Simulation summary

Within ωB97X-D3(BJ), the gas-phase abstraction Ti(N(CH3)2)2Cl2 + SiH3 → Ti(N(CH3)2)2Cl + SiH3Cl is found to have a bond length r(Ti–Cl) (reactant 1, reacting bond) of 2.23 Å, a Mayer bond order of the reacting Ti-Cl bond in the first reactant of 1.03 and a Hirshfeld charge of Ti in the first reactant of 0.45 e.